DFT results

DFT-PBE predicts that Cl replacing N in rock-salt titanium mononitride (1 out of 16) has a substitution energy of 3.86 eV.